Calculated properties

Formula & Space group & Case & Theory & Calculated E_g [eV] & experiment \\
\hline
NbPd2 & Immm & at 6 GPa & HSE & 0.00 & - \\
BiOI & C2/m & - & RS-DDH & 2.18 & BiOI (P4/nmm): band gap 1.89 eV (298 K, indirect, optical absorption) \\
ScInAlN3 & P3m1 & at a pressure of 8 GPa & MS-B86bl & 1.97 & - \\
CaMgO2 & Pmmn & +0.8% (001) biaxial strain & DD-RSH-CAM & 7.47 & - \\